Calculated properties

Co2NiGe6 (space group P-3m1)
functional: DFT-r2SCAN
bulk elastic modulus: 134 GPa